Computed values

bare Co(0001) slab, surface Co atom (bonded to H and 9 Co; level with the adsorbate-free surface's top heavy atom; one of 2 alike) beside the adsorbed product of the step AlHMe2 → AlMe2* + H*, adsorbed at an areal density of 1.19/nm² | RPBE ΔSCF on r2SCAN+rVV10 geometries (remark: its lab check passed, but had no case like this; its calibration, in a metal, may not carry over; the product may have lower forms; about the mean of a spin-split line) | Co 2p3/2 core-level binding energy (CLBE, Fermi-level reference, aligned to one measured peak): 778.16 eV